Crystal & Case & Method & Fraction of the mode's kinetic energy localized on the defect's N atom & Fraction of the mode's kinetic energy on one O atom 1.40 Å from the defect N atom \\
\hline
baddeleyite-type hafnia & defect pair of N incorporated on the O sublattice and Sc incorporated on the Hf sublattice, charge +1, at a 3-fold site of O, C1 symmetry, local vibrational mode: the only one, mainly a stretch of O-N & r²SCAN & 0.56 & 0.43 \\